Calculated properties

When rhombohedral W5Ta3 in R32 is calculated with RPA@r2SCAN, the ΔE_mix vs. Pm-3n W and Pm-3n Ta is -23.31 meV/atom.